1. orthorhombic ScOF [Fddd, no. 70]: r²SCAN absolute value of eQV_zz/h at the oxygen nucleus 0.268 MHz, highest ν_NQR(O) 0.073 MHz, fluorine electric field gradient (Vzz) 5.60 ×10²¹ V/m², (Vxx − Vyy)/Vzz at the F site 0.13
2. orthorhombic LiBeN₂H₅F₄ [Pna2₁, no. 33]: r²SCAN absolute value of eQV_zz/h at the beryllium nucleus 0.168 MHz, highest ν_NQR(Be) 0.095 MHz
3. hexagonal ordered Mg₀.₅Zn₀.₅Ag₃ [P6̄m2, no. 187]: r²SCAN absolute value of eQV_zz/h at the zinc nucleus 1.18 MHz, highest ν_NQR(Zn) 0.354 MHz
4. orthorhombic Ca₂InAlO₅ [Cmc2₁, no. 36]: r²SCAN absolute value of eQV_zz/h at the aluminum nucleus 6.52 MHz, highest ν_NQR(Al) 1.93 MHz
5. triclinic NiPd₂Sn₈ [P1̄, no. 2]: r²SCAN absolute value of eQV_zz/h at the palladium nucleus 47.0 MHz, highest ν_NQR(Pd) 12.5 MHz
6. monoclinic BaCuFeF₇ [Cc, no. 9]: r2SCAN+U absolute value of eQV_zz/h at the copper nucleus 144 MHz, highest ν_NQR(Cu) 73.1 MHz, iron electric field gradient (Vzz) -2.15 ×10²¹ V/m², (Vxx − Vyy)/Vzz at the Fe site 0.43
7. hexagonal Zr₃RuRh₂Ga₃ [P6̄2m, no. 189]: r²SCAN absolute value of eQV_zz/h at the ruthenium nucleus 185 MHz, highest ν_NQR(Ru) 55.4 MHz, rhodium electric field gradient (Vzz) 15.0 ×10²¹ V/m², (Vxx − Vyy)/Vzz at the Rh site 0.00, gallium electric field gradient (Vzz) 4.91 ×10²¹ V/m², (Vxx − Vyy)/Vzz at the Ga site 0.28
8. Na2HfGeSe4 [P2/m]: r²SCAN absolute value of eQV_zz/h at the germanium nucleus 9.22 MHz, highest ν_NQR(Ge) 1.54 MHz